{"formula": "pristine Ta(110)", "case": "ordered monolayer of the phosphonic acid C7H9O3P (R-PO(OH)2 → RPO3H* + ½ H2, R = benzyl), areal density 5.21 nm⁻², 2-molecule supercell", "xc": "rev-vdW-DF2", "remark": "this kind of calculation missed its lab check; such tilts were far too large", "average tail tilt angle from the surface normal [°]": 21.5}